silicon, pair made of an interstitial Co atom and a B substitutional (Co_i–B_Si), charge 0, spin 1, about C3v symmetry, nucleus: Si with 1 B at 2.09 Å and 3 Si at 2.39 Å, 4.26 Å from the atom with the most spin by DD-PBE0 on HSE06 geometries (remark: the isotropic part lacks core polarization) → ²⁹Si isotropic hf coupling (Axx + Ayy + Azz)/3 3.95 MHz, axial spin-dipolar term b of the ²⁹Si A-tensor (A∥ = a_iso + 2b) -0.22 MHz